vdW-DF-cx run on monoclinic SrMoF6 in C2, no. 5 finished: total magnetic moment per atom = 0.25 Bohr magnetons per atom
TASK run on Gd2ZrO5 in Cmcm, (001) surface, 16.3 Å film finished: total magnetic moment per atom = 1.75 Bohr magnetons per atom
r2SCAN run on orthorhombic LaCo2AsN (100) in Cmcm, no. 63, 7.5 Å film finished: total magnetic moment per atom = 0.47 Bohr magnetons per atom
r2SCAN run on MoGe2O6 in C2/c, (001) surface, 5.3 Å film finished: total magnetic moment per atom = 0.00 Bohr magnetons per atom
HSE06 run on monoclinic MoAlCu4 in C2, no. 5 finished: total magnetic moment per atom = 0.17 Bohr magnetons per atom
HSE06 run on MnFe3PtPd, (110)-oriented slab, about 8 Å thick (on the ordered crystal's own axes), with Ni for the outermost Mn finished: total magnetic moment per atom = 2.14 Bohr magnetons per atom
LDA run on orthorhombic TiV2Mn (100) in Immm, no. 71, 8.8 Å film finished: total magnetic moment per atom = 0.32 Bohr magnetons per atom
PBEsol run on NbMoF6 in P4/mmm (remark: doubtful) finished: total magnetic moment per atom = 0.12 Bohr magnetons per atom
r2SCAN run on orthorhombic samarium oxyfluoride (010) in Pnma, no. 62, 3.7 Å film finished: total magnetic moment per atom = 1.67 Bohr magnetons per atom
r2SCAN run on rhombohedral Mn3Cr4Fe3CoSi5 in R3m, no. 160 (remark: doubtful) finished: total magnetic moment per atom = 0.13 Bohr magnetons per atom
HSE12 run on orthorhombic Mn3Fe2Co in Cmm2, no. 35 (remark: doubtful: the run may have ended in a false, metastable or unconverged electronic or spin state) finished: total magnetic moment per atom = 2.42 Bohr magnetons per atom
PBEsol run on orthorhombic LiVF4 (100) in Cmmm, no. 65, 9.6 Å film finished: total magnetic moment per atom = 0.33 Bohr magnetons per atom
r²SCAN+rVV10 run on tetragonal Co4Cu in I4/m, no. 87 finished: total magnetic moment per atom = 1.48 Bohr magnetons per atom
PBEsol run on orthorhombic Zr3VO in Cmcm, no. 63 finished: total magnetic moment per atom = 0.28 Bohr magnetons per atom
HSEsol run on RuCo2Al, (110)-oriented slab, about 8 Å thick finished: total magnetic moment per atom = 1.28 Bohr magnetons per atom
HSE06 run on CoNi4Cu in P4/mmm, (101) surface, 7.2 Å film (remark: doubtful: the cells may be in different spin or electronic states, so their differences needn't come from the stated change) finished: total magnetic moment per atom = 0.90 Bohr magnetons per atom
r²SCAN+rVV10 run on L12 Mn3Sb in Pm-3m, (111) surface, 4.3 Å film (remark: doubtful) finished: total magnetic moment per atom = 3.11 Bohr magnetons per atom
LDA run on tetragonal NpAsS (100) in P4/nmm, no. 129, 5.7 Å film finished: total magnetic moment per atom = 1.11 Bohr magnetons per atom
PBEsol run on KIrF6, (11-20) film, about 8 Å thick (on the ordered crystal's own axes), with Cl for the outermost F (remark: doubtful) finished: total magnetic moment per atom = 0.25 Bohr magnetons per atom
PBEsol run on Co3Ag in P-6m2, (11-20) surface, 5.2 Å film finished: total magnetic moment per atom = 1.31 Bohr magnetons per atom
PBEsol run on GdPt2In, (10-10)-oriented slab, about 8 Å thick, with La for the outermost Gd finished: total magnetic moment per atom = 0.89 Bohr magnetons per atom
PBEsol+SOC run on tetragonal Mg3VRh4 (110) in P4/mmm, no. 123, 4.3 Å film finished: total magnetic moment per atom = 0.00 Bohr magnetons per atom
r2SCAN run on hexagonal Ti4CrAlN2 (11-20) in P-6m2, no. 187, 5.9 Å film (remark: doubtful) finished: total magnetic moment per atom = 0.18 Bohr magnetons per atom
r2SCAN run on Mn3Rh2Pt in P-3m1, (10-10) surface, 7.4 Å film finished: total magnetic moment per atom = 2.41 Bohr magnetons per atom